{"formula": "AlAs3BiGa", "sg": "#20", "xc": "r2SCAN meta-GGA", "crystallographic density Dx [g cm⁻³]": 5.471, "avg. NN distance rNN [angstrom]": 2.531, "a-axis lattice constant [angstrom]": 6.110, "lattice parameter b [angstrom]": 17.61, "lattice parameter c [angstrom]": 5.987, "average Bi-site bond length (4 nearest neighbors) [angstrom]": 2.852}
{"formula": "MgS4SbZn2", "sg": "#121", "xc": "r2SCAN meta-GGA", "crystallographic density Dx [g cm⁻³]": 3.639, "avg. NN distance rNN [angstrom]": 2.417, "a-axis lattice constant [angstrom]": 5.524, "lattice parameter c [angstrom]": 12.12, "average Zn-site bond length (4 nearest neighbors) [angstrom]": 2.353}
{"formula": "SnCd2ZnO4", "sg": "Imma", "xc": "r2SCAN meta-GGA", "crystallographic density Dx [g cm⁻³]": 7.345, "avg. NN distance rNN [angstrom]": 2.172, "a-axis lattice constant [angstrom]": 6.766, "lattice parameter b [angstrom]": 6.778, "lattice parameter c [angstrom]": 9.325, "average Sn-site bond length (6 nearest neighbors) [angstrom]": 2.445}
{"formula": "CIn2NSc6", "sg": "#225", "xc": "DFT (PBEsol)", "crystallographic density Dx [g cm⁻³]": 4.927, "avg. NN distance rNN [angstrom]": 2.409, "a-axis lattice constant [angstrom]": 8.914, "avg. distance from N to its 6 NNs [angstrom]": 2.221, "avg. distance from C to its 6 NNs [angstrom]": 2.236}
{"formula": "In3GaTeSe2S", "sg": "Pm", "xc": "r2SCAN meta-GGA", "crystallographic density Dx [g cm⁻³]": 5.525, "avg. NN distance rNN [angstrom]": 2.582, "a-axis lattice constant [angstrom]": 4.934, "lattice parameter b [angstrom]": 4.096, "lattice parameter c [angstrom]": 10.88, "conventional unit cell angle β [degrees]": 91.15}
{"formula": "zincblende manganese mononitride", "sg": "#216", "xc": "r2SCAN meta-GGA", "crystallographic density Dx [g cm⁻³]": 6.075, "avg. NN distance rNN [angstrom]": 1.829, "a-axis lattice constant [angstrom]": 4.224, "average Mn-site bond length (4 nearest neighbors) [angstrom]": 1.829}
{"formula": "silver fluoride", "sg": "#139", "xc": "r2SCAN+rVV10", "crystallographic density Dx [g cm⁻³]": 7.015, "avg. NN distance rNN [angstrom]": 2.365, "a-axis lattice constant [angstrom]": 3.341, "lattice parameter c [angstrom]": 10.76, "average distance from the Ag site to its first coordination shell [angstrom]": 2.365, "measured": "AgF (Fm-3m): density 7.076 g/cm³ (293 K)"}
{"formula": "ZrIr2Li", "sg": "P4/mmm", "xc": "r2SCAN meta-GGA", "crystallographic density Dx [g cm⁻³]": 13.22, "avg. NN distance rNN [angstrom]": 2.728, "a-axis lattice constant [angstrom]": 4.109, "lattice parameter c [angstrom]": 3.590, "average Li-site bond length (12 nearest neighbors) [angstrom]": 2.787}
{"formula": "InNSn2", "sg": "#160", "xc": "r2SCAN meta-GGA", "crystallographic density Dx [g cm⁻³]": 7.201, "avg. NN distance rNN [angstrom]": 2.644, "a-axis lattice constant [angstrom]": 3.311, "lattice parameter c [angstrom]": 26.68, "average Sn-site bond length (3 nearest neighbors) [angstrom]": 2.550}
{"formula": "AgAlOS3Zn2", "sg": "#8", "xc": "r2SCAN meta-GGA", "crystallographic density Dx [g cm⁻³]": 4.352, "avg. NN distance rNN [angstrom]": 2.096, "a-axis lattice constant [angstrom]": 7.659, "lattice parameter b [angstrom]": 7.504, "lattice parameter c [angstrom]": 6.182, "conventional unit cell angle β [degrees]": 125.8}
{"formula": "Zr3Sc3Ru2Pd4", "sg": "I4/mmm", "xc": "DFT (PBEsol)", "crystallographic density Dx [g cm⁻³]": 8.294, "avg. NN distance rNN [angstrom]": 2.805, "a-axis lattice constant [angstrom]": 4.562, "lattice parameter c [angstrom]": 19.94, "average Pd-site bond length (8 nearest neighbors) [angstrom]": 2.846}
{"formula": "CaK2O4Pb", "sg": "#10", "xc": "HSE06 hybrid DFT", "crystallographic density Dx [g cm⁻³]": 5.143, "avg. NN distance rNN [angstrom]": 2.347, "a-axis lattice constant [angstrom]": 5.912, "lattice parameter b [angstrom]": 3.450, "lattice parameter c [angstrom]": 6.471, "conventional unit cell angle β [degrees]": 107.7}
{"formula": "Ba4BiZn5", "sg": "#12", "xc": "DFT (PBEsol)", "crystallographic density Dx [g cm⁻³]": 6.177, "avg. NN distance rNN [angstrom]": 2.897, "a-axis lattice constant [angstrom]": 7.732, "lattice parameter b [angstrom]": 10.23, "lattice parameter c [angstrom]": 7.715, "conventional unit cell angle β [degrees]": 107.0}
{"formula": "CGe3HfSi2Sn", "sg": "#8", "xc": "r2SCAN meta-GGA", "crystallographic density Dx [g cm⁻³]": 6.012, "avg. NN distance rNN [angstrom]": 2.230, "lattice parameter b [angstrom]": 3.880, "lattice parameter c [angstrom]": 6.227, "conventional unit cell angle β [degrees]": 97.74, "average distance from the Hf site to its first coordination shell [angstrom]": 2.205}
{"formula": "InNi3", "sg": "#221", "case": "+2.4% uniaxial strain along [001]", "xc": "r2SCAN meta-GGA", "crystallographic density Dx [g cm⁻³]": 9.485, "avg. NN distance rNN [angstrom]": 2.593, "minimum first-shell distance around In [angstrom]": 2.593, "longest In bond length in the first coordination shell [angstrom]": 2.636, "mean transverse strain ε_trans [%]": -0.859}
{"formula": "IrRu", "sg": "#129", "xc": "r2SCAN meta-GGA", "crystallographic density Dx [g cm⁻³]": 17.56, "avg. NN distance rNN [angstrom]": 2.683, "a-axis lattice constant [angstrom]": 2.695, "lattice parameter c [angstrom]": 7.636, "average Ir-site bond length (12 nearest neighbors) [angstrom]": 2.706}
{"formula": "In4Pt", "sg": "#221", "xc": "r2SCAN meta-GGA", "crystallographic density Dx [g cm⁻³]": 7.825, "avg. NN distance rNN [angstrom]": 2.804, "a-axis lattice constant [angstrom]": 5.178, "average Pt-site bond length (6 nearest neighbors) [angstrom]": 2.589}
{"formula": "BaSrCaFeO5", "sg": "Imm2", "xc": "r2SCAN meta-GGA", "crystallographic density Dx [g cm⁻³]": 5.239, "avg. NN distance rNN [angstrom]": 2.149, "a-axis lattice constant [angstrom]": 3.794, "lattice parameter b [angstrom]": 5.883, "lattice parameter c [angstrom]": 11.38, "avg. distance from Sr to its 7 NNs [angstrom]": 2.504}
{"formula": "Al2HfRu", "sg": "#216", "xc": "r2SCAN meta-GGA", "crystallographic density Dx [g cm⁻³]": 8.885, "avg. NN distance rNN [angstrom]": 2.725, "a-axis lattice constant [angstrom]": 6.294, "average Hf-site bond length (8 nearest neighbors) [angstrom]": 2.725}
{"formula": "AgLaSrY", "sg": "#99", "xc": "DFT (PBEsol)", "crystallographic density Dx [g cm⁻³]": 5.601, "avg. NN distance rNN [angstrom]": 3.251, "a-axis lattice constant [angstrom]": 3.703, "lattice parameter c [angstrom]": 9.154, "average Sr-site bond length (13 nearest neighbors) [angstrom]": 3.696}
{"formula": "Al2CTe", "sg": "#115", "xc": "r2SCAN meta-GGA", "crystallographic density Dx [g cm⁻³]": 4.281, "avg. NN distance rNN [angstrom]": 2.187, "a-axis lattice constant [angstrom]": 3.641, "lattice parameter c [angstrom]": 5.664, "average Te-site bond length (4 nearest neighbors) [angstrom]": 2.653}
{"formula": "AgGaP2Se2S4", "sg": "P1", "xc": "r2SCAN+D3(BJ)", "crystallographic density Dx [g cm⁻³]": 4.052, "avg. NN distance rNN [angstrom]": 2.184, "a-axis lattice constant [angstrom]": 6.144, "lattice parameter b [angstrom]": 6.146, "lattice parameter c [angstrom]": 6.879, "⟨dNN⟩ for S [angstrom]": 2.031}
{"formula": "N6Ti4VZr", "sg": "#146", "xc": "r2SCAN meta-GGA", "crystallographic density Dx [g cm⁻³]": 5.916, "avg. NN distance rNN [angstrom]": 2.098, "a-axis lattice constant [angstrom]": 5.108, "lattice parameter c [angstrom]": 15.56, "average Ti-site bond length (6 nearest neighbors) [angstrom]": 2.132}
{"formula": "Ca2La4Hf2ON", "sg": "I4/mmm", "xc": "r2SCAN meta-GGA", "crystallographic density Dx [g cm⁻³]": 6.670, "avg. NN distance rNN [angstrom]": 2.644, "a-axis lattice constant [angstrom]": 7.342, "lattice parameter c [angstrom]": 9.448, "average Hf-site bond length (12 nearest neighbors) [angstrom]": 3.564}
{"formula": "Bi2Ga2In3P3", "sg": "#160", "xc": "DFT (PBEsol)", "crystallographic density Dx [g cm⁻³]": 6.109, "avg. NN distance rNN [angstrom]": 2.583, "a-axis lattice constant [angstrom]": 3.902, "lattice parameter c [angstrom]": 61.53, "average Bi-site bond length (4 nearest neighbors) [angstrom]": 3.130}
{"formula": "cadmium hafnate", "sg": "#161", "xc": "HSE06 hybrid DFT", "crystallographic density Dx [g cm⁻³]": 8.806, "avg. NN distance rNN [angstrom]": 2.089, "a-axis lattice constant [angstrom]": 5.539, "avg. distance from Hf to its 6 NNs [angstrom]": 2.096}
{"formula": "Br2Cl4HfNa2", "sg": "#87", "xc": "r2SCAN meta-GGA", "crystallographic density Dx [g cm⁻³]": 3.341, "avg. NN distance rNN [angstrom]": 2.577, "a-axis lattice constant [angstrom]": 7.625, "lattice parameter c [angstrom]": 8.996, "average Na-site bond length (12 nearest neighbors) [angstrom]": 3.677}
{"formula": "Ga4In2P3Sb3", "sg": "#156", "xc": "r2SCAN meta-GGA", "crystallographic density Dx [g cm⁻³]": 5.086, "avg. NN distance rNN [angstrom]": 2.478, "a-axis lattice constant [angstrom]": 4.207, "lattice parameter c [angstrom]": 20.59, "average P-site bond length (4 nearest neighbors) [angstrom]": 2.506}
{"formula": "AlMn3Sn2", "sg": "#65", "xc": "r2SCAN meta-GGA", "remark": "not the ground state", "crystallographic density Dx [g cm⁻³]": 6.813, "avg. NN distance rNN [angstrom]": 2.835, "a-axis lattice constant [angstrom]": 4.129, "lattice parameter b [angstrom]": 12.50, "lattice parameter c [angstrom]": 4.055, "average Sn-site bond length (12 nearest neighbors) [angstrom]": 2.936}
{"formula": "WRu3Si2", "sg": "P4/mmm", "xc": "r2SCAN meta-GGA", "crystallographic density Dx [g cm⁻³]": 11.49, "avg. NN distance rNN [angstrom]": 2.519, "a-axis lattice constant [angstrom]": 2.864, "lattice parameter c [angstrom]": 9.570, "average W-site bond length (14 nearest neighbors) [angstrom]": 2.867}
{"formula": "Pr2CoCu3B4", "sg": "C222", "xc": "DFT (PBEsol)", "crystallographic density Dx [g cm⁻³]": 7.683, "avg. NN distance rNN [angstrom]": 2.190, "a-axis lattice constant [angstrom]": 4.982, "lattice parameter b [angstrom]": 9.994, "lattice parameter c [angstrom]": 4.988, "avg. distance from Co to its 4 NNs [angstrom]": 1.992}
{"formula": "NbSnY", "sg": "#129", "xc": "r2SCAN meta-GGA", "crystallographic density Dx [g cm⁻³]": 6.925, "avg. NN distance rNN [angstrom]": 2.984, "a-axis lattice constant [angstrom]": 4.219, "lattice parameter c [angstrom]": 8.095, "average Sn-site bond length (9 nearest neighbors) [angstrom]": 3.035}